{"compound": "monoclinic HfO2", "space_group": "P21/c", "system": "interstitial Mo, net spin 1 μB at charge +1 and 0 μB at charge 0", "method": "r²SCAN", "remark": "the spin is unsure; the host also self-traps holes; such barriers missed their lab check, and real ones can be far lower", "classical hole trapping barrier from configuration-coordinate potential energy curves, defect charge 0 before capture [eV]": 2.26}